Simulation summary

| Compound | Symmetry | Case | experiment | Method | Remark | Result |
|---|---|---|---|---|---|---|
| Nb3SeBr7 | No. 156 | - | - | r2SCAN+rVV10 | - | isochoric specific heat at 298 K 0.282 J/(g K) |
| alpha-sodium metaaluminate | - | - | NaAlO2 (Pna21): formation enthalpy -1137.3 kJ/mol (298 K) | DFT-r2SCAN | - | formation energy -2.79 eV/atom |
| sodium aluminum tetrafluoride | No. 63 | free holes | - | HSE06 + spin-orbit coupling | - | Seebeck coefficient at 900 K (doping 1e+18 per cm³) 845 μV/K; Seebeck coefficient at 900 K (doping 1e+19 per cm³) 646 μV/K; Seebeck coefficient at 900 K (doping 1e+20 per cm³) 448 μV/K; Seebeck coefficient at 900 K (doping 1e+21 per cm³) 250 μV/K |
| ceria (cerium(IV) oxide) | - | - | - | DFT-r2SCAN | - | rms displacement along one axis at 298 K (Ce) 0.059 Å; rms displacement along one axis at 298 K (O) 0.080 Å |
| LaYO3 | P21/m | electrons | - | HSE06 + spin-orbit coupling | - | Seebeck coefficient at 300 K (doping 1e+18 per cm³) -435 μV/K; Seebeck coefficient at 300 K (doping 1e+19 per cm³) -242 μV/K; Seebeck coefficient at 300 K (doping 1e+20 per cm³) -85 μV/K; Seebeck coefficient at 300 K (doping 1e+21 per cm³) -19 μV/K |
| MgSb2S4 | No. 12 | - | - | r2SCAN+rVV10 | - | rms displacement at 298 K (Mg, a) 0.112 Å; rms displacement at 298 K (Mg, b) 0.105 Å; rms displacement at 298 K (Mg, c) 0.133 Å; rms displacement at 298 K (Sb, a) 0.127 Å; rms displacement at 298 K (Sb, b) 0.103 Å; rms displacement at 298 K (Sb, c) 0.128 Å |
| CaFeOS | No. 186 | - | - | DFT-r2SCAN | - | formation energy -1.90 eV/atom |
| Li8N2Te | No. 109 | - | - | DFT-r2SCAN | - | powder d 1.12 pm/V; largest d with pump and harmonic polarised alike 1.29 pm/V; Miller ratio 0.012 pm/V |
| BaSrGaGeN | No. 11 | - | - | r2SCAN + spin-orbit coupling | The undoped crystal's own electrons and holes change the coefficient by 10 μV/K or more up to 10¹⁹ per cm³ at 300 K, up to 10²⁰ at 600 K and up to 10²⁰ at 900 K, and the second set's often at heavier doping and lower temperature too. Those values hang on the gap, and on giving electrons and holes the same relaxation time. r2SCAN usually makes a gap too narrow. HSE06 gives these bands a gap of 0.37 eV | undoped conductivity over relaxation time (best conducting, 300 K) 1.1 ×10¹⁸ per Ω m s; undoped conductivity over relaxation time (best conducting, 600 K) 7.4 ×10¹⁸ per Ω m s; undoped conductivity over relaxation time (best conducting, 900 K) 17 ×10¹⁸ per Ω m s; undoped conductivity over relaxation time (second, 300 K) 0.25 ×10¹⁸ per Ω m s; undoped conductivity over relaxation time (second, 600 K) 1.6 ×10¹⁸ per Ω m s; undoped conductivity over relaxation time (second, 900 K) 3.6 ×10¹⁸ per Ω m s |
| tetrataenite (FeNi) | - | at 300 K | - | DFT-r2SCAN | metallic, and in good metals electrons carry most of the heat; the lattice part leaves out scattering by electrons, so may be too high | electronic thermal conductivity by Wiedemann Franz at 300 K (PBEsol) 270 W/(m K); lattice thermal conductivity 39 W/(m K); isotopically pure lattice thermal conductivity 44 W/(m K); lattice thermal conductivity in 100 nm grains 30 W/(m K); lattice thermal diffusivity 11 mm²/s; isochoric heat capacity 3.40 MJ/(m³ K); heat capacity weighted anharmonic linewidth percent of frequency 0.58 |
| olivine-type sodium fluoroberyllate | - | at 300 K | - | DFT-r2SCAN | - | frequency below which heat is carried (50%) 65 cm-1; frequency below which heat is carried (90%) 159 cm-1 |
| Ba3Lu4O9 | No. 146 | at 300 K | - | DFT-r2SCAN | - | cubic forces at classical thermal displacements percent of harmonic 15; four phonon percent of heat carrying phonons scattering 10; tunnelling percent of conductivity 31 |
| Lu3RuO7 | No. 38 | - | - | DFT-r2SCAN | - | formation energy -3.00 eV/atom |
| BiInTa2O8 | No. 2 | - | - | DFT-r2SCAN | - | energy above hull 29 meV/atom; cohesive energy 6.11 eV/atom; density 8.83 g/cm³; formation energy with spin-orbit coupling -2.453 eV/atom |
| Ba3Te2Se | No. 164 | free holes | - | r2SCAN + spin-orbit coupling | - | Seebeck coefficient at 300 K (doping 1e+18 per cm³) 445 μV/K; Seebeck coefficient at 300 K (doping 1e+19 per cm³) 259 μV/K; Seebeck coefficient at 300 K (doping 1e+20 per cm³) 122 μV/K; Seebeck coefficient at 300 K (doping 1e+21 per cm³) 42 μV/K |
| CsAuTe | No. 51 | - | - | r2SCAN+rVV10 | - | rms displacement at 298 K (Cs, a) 0.175 Å; rms displacement at 298 K (Cs, b) 0.162 Å; rms displacement at 298 K (Cs, c) 0.190 Å; rms displacement at 298 K (Au, a) 0.162 Å; rms displacement at 298 K (Au, b) 0.170 Å; rms displacement at 298 K (Au, c) 0.156 Å |
| InGeS3 | No. 12 | free holes | - | r2SCAN + spin-orbit coupling | The undoped crystal's own electrons and holes change the coefficient by 10 μV/K or more up to 10¹⁹ per cm³ at 900 K, and the second set's often at heavier doping and lower temperature too. Those values hang on the gap, and on giving electrons and holes the same relaxation time. r2SCAN usually makes a gap too narrow. HSE06 gives these bands a gap of 1.41 eV | highest power factor over relaxation time (300 K) 12 ×10¹⁰ W/(m K² s); highest power factor over relaxation time (600 K) 20 ×10¹⁰ W/(m K² s); highest power factor over relaxation time (900 K) 24 ×10¹⁰ W/(m K² s) |
| SrCaY4S8 | No. 160 | - | - | r2SCAN+rVV10 | - | rms displacement along one axis at 0 K (Sr) 0.046 Å; rms displacement along one axis at 0 K (Ca) 0.054 Å; rms displacement along one axis at 0 K (Y) 0.042 Å; rms displacement along one axis at 0 K (S) 0.055 Å |
| rubidium hexatitanate | No. 12 | - | - | DFT-r2SCAN | - | energy above hull 0.0 meV/atom; cohesive energy 6.35 eV/atom; density 4.05 g/cm³ |
| weberite-type La3TaO7 | Cmcm | electrons | - | r2SCAN + spin-orbit coupling | - | Seebeck coefficient at 900 K (doping 1e+18 per cm³) -756 μV/K; Seebeck coefficient at 900 K (doping 1e+19 per cm³) -557 μV/K; Seebeck coefficient at 900 K (doping 1e+20 per cm³) -358 μV/K; Seebeck coefficient at 900 K (doping 1e+21 per cm³) -157 μV/K |
| MgHgS2 | No. 33 | - | - | DFT-HSE06 | - | electronic permittivity 5.15; refractive index 2.27; birefringence 0.025; reflectance below the gap 0.151; electronic polarisability 13.4 Å³ per formula unit |
| La2Zr2O5Se2 | No. 139 | - | - | DFT-r2SCAN | - | rms displacement along one axis at 298 K (La) 0.075 Å; rms displacement along one axis at 298 K (Zr) 0.064 Å; rms displacement along one axis at 298 K (O) 0.092 Å; rms displacement along one axis at 298 K (Se) 0.080 Å |
| Rb2SnO2 | No. 19 | electron carriers | - | r2SCAN + spin-orbit coupling | - | Seebeck coefficient at 900 K (doping 1e+18 per cm³) -728 μV/K; Seebeck coefficient at 900 K (doping 1e+19 per cm³) -530 μV/K; Seebeck coefficient at 900 K (doping 1e+20 per cm³) -333 μV/K; Seebeck coefficient at 900 K (doping 1e+21 per cm³) -142 μV/K |
| BaZnPF | No. 129 | - | - | r2SCAN + spin-orbit coupling | The undoped crystal's own electrons and holes change the coefficient by 10 μV/K or more up to 10¹⁸ per cm³ at 600 K and up to 10¹⁹ at 900 K, and the second set's often at heavier doping and lower temperature too. Those values hang on the gap, and on giving electrons and holes the same relaxation time. r2SCAN usually makes a gap too narrow. HSE06 gives these bands a gap of 1.19 eV | undoped conductivity over relaxation time (600 K) 0.010 ×10¹⁸ per Ω m s; undoped conductivity over relaxation time (900 K) 0.17 ×10¹⁸ per Ω m s |
| La15GdO24 | No. 5 | - | - | r2SCAN and HSE06 | - | static dielectric constant 16.9 |
| Gd(SO4)Cl | No. 14 | - | - | r2SCAN and HSE06 | - | electronic permittivity 3.08; ionic permittivity 9.02; refractive index 1.76; birefringence 0.037; reflectance below the gap 0.075; electronic polarisability 10.0 Å³ per formula unit |
| Mg3In2Se6 | No. 146 | electron carriers | - | HSE06 + spin-orbit coupling | - | Seebeck coefficient at 900 K (doping 1e+18 per cm³) -437 μV/K; Seebeck coefficient at 900 K (doping 1e+19 per cm³) -245 μV/K; Seebeck coefficient at 900 K (doping 1e+20 per cm³) -92 μV/K |
| BaLa2IrO6(O2) | No. 10 | at 600 K | - | DFT-r2SCAN | - | median free path (heat carriers) 6.1 nm; median speed (heat carriers) 2.4 km/s; median lifetime (heat carriers) 2.5 ps |
| Bi2Te2S | No. 11 | - | - | r2SCAN + spin-orbit coupling | The undoped crystal's own electrons and holes change the coefficient by 10 μV/K or more up to 10¹⁹ per cm³ at 300 K, up to 10²⁰ at 600 K and up to 10²¹ at 900 K, and the second set's often at heavier doping and lower temperature too. Those values, of which some even have their sign reversed, hang on the gap, and on giving electrons and holes the same relaxation time. r2SCAN usually makes a gap too narrow. HSE06 gives these bands a gap of 0.18 eV | undoped conductivity over relaxation time (300 K) 0.72 ×10¹⁸ per Ω m s; undoped conductivity over relaxation time (600 K) 4.8 ×10¹⁸ per Ω m s; undoped conductivity over relaxation time (900 K) 12 ×10¹⁸ per Ω m s |
| CsKCa2Sb2 | No. 99 | - | - | r2SCAN+rVV10 | - | mean on site force constant (Cs) 25 N/m; mean on site force constant (K) 13 N/m; mean on site force constant (Ca) 71 N/m; mean on site force constant (Sb) 66 N/m |
| copper(II) selenate | No. 62 | - | - | DFT-r2SCAN | - | vibrational free energy (50 K) 72 meV/atom; vibrational free energy (100 K) 70 meV/atom; vibrational free energy (200 K) 60 meV/atom; vibrational free energy (298 K) 42 meV/atom; vibrational free energy (600 K) -46 meV/atom; vibrational free energy (1000 K) -217 meV/atom |
| Mg2ScTaO6 | R3 | - | - | DFT-r2SCAN | - | electronic permittivity 4.00; ionic permittivity 13.9; refractive index 2.00; birefringence 0.030; reflectance below the gap 0.111; electronic polarisability 13.1 Å³ per formula unit |